When the reaction Si-N + H2 → Si-H + H-N of one molecule with one Si-N bond in H-containing amorphous SiOCN (11 at.% H, simulated as Si40O40N18C10H14) (one representative 1.77 Å bond forming Si–N–Si angles of 107° and 122°, with 1 O, 2 N and 1 C ligands on the attacked Si and 3 Si on the leaving N) is calculated with transition-state theory on r²SCAN+rVV10 (remark: not checked against measurements; the glass is a bond-switching model; may be several orders of magnitude too high; the attacked bond doesn't fully break; no tunnelling or back reaction), the log10 of the rate constant in s⁻¹ from the pre-reaction complex at 25 °C is -6.2 and the base-10 logarithm of the per-bond reaction rate in s⁻¹ under equilibrium with the gas phase (p = 1 bar, T = 25 °C) is -37.1. When gaseous CrI3 (name: chromium triiodide) is calculated with ωB97M-V//ωB97X-D3(BJ) (remark: spin-contaminated), the change in cation energy upon geometry optimization from the neutral structure (cation rearranges) is -0.48 eV. We ran rev-vdW-DF2 on the reaction AlCpCl* → Al(Cp)* + Cl* on Al/Sc-terminated Al3Sc(111) and found that its r(Al···Cl) of the scissile bond in the transition structure is 2.89 Å, its transition-state imaginary-mode wavenumber with immobile slab atoms, sign dropped is 76 cm^-1, its net atomic Bader charges summed over the adsorbate in the transition state is -0.55 e and its ZPE difference between transition state and initial state is 0.02 eV. When H-atom loss on electron ionization of gaseous InH3(OH2) (products: InH2(OH2)⁺ + H + 2 e⁻) is calculated with ωB97M-V//ωB97X-D3(BJ) (remark: not checked against measurements), the reaction threshold energy from thermochemistry at 0 K is 8.89 eV. When the polar dissociation of an isolated BH2(OH) molecule to BH2⁺ and OH⁻ by electron impact is calculated with CCSD(T)//ωB97X-D3(BJ) (remark: not checked against measurements), the reaction threshold energy from thermochemistry at 0 K is 12.91 eV. We ran scalar-relativistic r²SCAN on an isolated neutral P–Pd atom pair (spin treatment: unrestricted, state: lowest found) and found that its twice the total spin projection (2S_z) at 1.2 Å is 3, its twice the total spin projection (2S_z) at 1.3 Å is 3, its twice the total spin projection (2S_z) at 1.4 Å is 3, its twice the total spin projection (2S_z) at 1.5 Å is 3, its twice the total spin projection (2S_z) at 1.6 Å is 3 and its twice the total spin projection (2S_z) at 1.8 Å is 3. We ran r2SCAN on a vacant O site in a metal–insulator–metal structure of orthorhombic Hf0.5Zr0.5O2 and (111)-oriented TiN electrodes with 5.6 extra O atoms per square nanometer (orthorhombic Hf0.5Zr0.5O2 side of interface 2, 6.7 Å from the outer electrode plane, site with 2 Hf and 2 Zr nearest neighbors, sheet density 6.3×10¹³ cm⁻²) (remark: one site in one model) and found that its Bader charge transfer from defect to electrode, in electrons gained by the electrode is 0.01 and its closest Hf···Zr contact across the vacant site is 3.36 Å. When a C atom (bonded to 3 H and Si; C-Si 1.90 Å) of intact adsorbed SiMe4 on Ir(111), with a quarter layer of O in fcc hollows (2×2) (coverage 0.98 per nm²) is calculated with r²SCAN on r²SCAN+rVV10 geometries, the atoms-in-molecules (AIM) charge on C in the ground state is -0.74 e, the Bader atomic charge q(C) in the core-hole final state, hole charge counted is -1.44 e and the number of electrons gained by the adsorbate on core-hole formation from Bader analysis, which overestimates the charge transfer is 0.36. We ran RPBE on rescaled rev-vdW-DF2 geometries on substitutional C at the W site 3.1 Å below the Si-terminated (112) surface of tetragonal WSi2 (C displaced from the lattice site after relaxation) (remark: the same calculation in rev-vdW-DF2 missed its lab check on pure metals; a host atom moved far off its site; metastable, as a structure with a displaced host atom lies lower; reference state: metastable, as a structure with a displaced host atom lies lower) and found that its segregation energy ΔE_seg referenced to a like site 5.1 Å beneath the surface (negative values favour this site) is -0.90 eV. When Hf-alloyed BaTiO3 perovskite with 7 Hf on the Ti sublattice per 8 formula units (one quasi-random cell, stress-free, space group Pm-3m, pseudocubic axes a ≤ b ≤ c, single domain at 0 K and fixed strain) is calculated with r²SCAN+rVV10 with PBEsol's Born charges and ε∞ (remark: not checked against measurements), the dielectric constant along c between fields of ±1 MV/cm is 67.6, the P_c(E_c = 1 MV/cm) − P_c(0) for a field along c is 5.90 μC cm⁻² and the energy storage density at 1 MV/cm along c is 2.46 J/cm³. We ran HSE06 on r²SCAN+rVV10 geometries on monoclinic (P21/c) HfO2 with Fe on 6.25% of the cation sites and compensating vacancies on 1.56% of the O sites (stress-free, one quasi-random Hf30Fe2O63 cell) (remark: not checked against measurements) and found that its relative energy with respect to the ferroelectric Pca2_1 phase is -74.0 meV per formula unit. When monoclinic (P21/c) ZrO2 with La on 12.5% of the cation sites and compensating vacancies on 3.12% of the O sites (clamped to the polar phase's (001) plane at -2% biaxial strain, in its own lowest orientation, one quasi-random Zr28La4O62 cell) is calculated with r2SCAN (remark: not checked against measurements), the min(a_pc, b_pc, c_pc) is 5.047 Å, the second-longest pseudocubic lattice parameter is 5.190 Å and the longest pseudocubic lattice parameter is 5.488 Å.